Computed values

DFT (PBEsol) run on ScAgO2 [P63/mmc], at 12 GPa (remark: without LO-TO splitting) finished: highest zone-center phonon frequency = 737 cm⁻¹
HSE12s run on LaIn2Al [P4/mmm] (remark: without LO-TO splitting) finished: highest zone-center phonon frequency = 208 cm⁻¹